First-principles data

Task: estimate the HSE06 result for WCr2PtP [No. 123] (remark: doubtful).
Answer: formation energy 0.55 eV/atom

Q: What does SevenNet-0 (machine-learned potential) give for ZrNiPdSi2 [I-4m2]?
A: The formation energy is -0.78 eV/atom.

Task: estimate the MACE-MPA-0 (machine-learned potential) result for Ti3Nb2Cr2 [No. 12].
Answer: formation energy 0.07 eV/atom

Task: estimate the PET-MAD-S 1.6 (machine-learned potential) result for TlAsP2S6 [No. 4].
Answer: formation energy -0.35 eV/atom

Task: estimate the AM05 result for Ag5Ni3 [P2/m] (remark: doubtful: it includes the strain energy of another functional's geometry).
Answer: formation energy 0.17 eV/atom

Q: What does PBEsol give for Mg5Au3 [Cmmm]?
A: The formation energy is -0.50 eV/atom.

Q: What does PET-OMAD-S (machine-learned potential) give for MgCdSe2 [P-6m2]?
A: The formation energy is -0.83 eV/atom.

Q: What does r²SCAN give for CsKMgPb [No. 40]?
A: The formation energy is -0.23 eV/atom.